compound, system, functional, remark, result
the bcc W(110) / CsCl-type RhAl(110) junction, "listed from the bottom up, matched at 11:6 surface cells, strained by up to 0.9%, each crystal's close-packed rows turned from the last one's by 9°", RPBE, the same calculation in r2SCAN missed its lab check; an idealized interface, work of adhesion of RhAl on W 3.26 J/m^2
coincidence interface of B20 CoSi(001) with Ti(0001), "CSL-type match of 6:15 surface cells, in-plane rotation 0°, Ti strain 3.4% and -0.5%", r²SCAN+rVV10, "the same calculation in r2SCAN missed its lab check; an idealized interface; the partner is strained, as a thick film wouldn't be; the partner has distorted; the interface was relaxed in a higher electronic state; its electronic or magnetic state is unsure", W_adh 4.40 J/m^2
Ru(0001) under a methylated silica monolayer that faces it with 2 methyl groups and 2 hydroxyl groups per Si8O12 cell, a proxy for a low-k dielectric, r2SCAN, not checked against measurements; an idealized interface, W_adh 0.094 J/m^2
the N-terminated rock-salt TiN(111) / hcp Ru(0001) junction, "listed from the bottom up, matched at 7:9 surface cells, strained by up to 1.2%, each crystal's close-packed rows turned from the last one's by 19°", RPBE, the same calculation in r2SCAN missed its lab check; an idealized interface, interfacial work of adhesion between the TiN underlayer and the Ru overlayer 1.82 J/m^2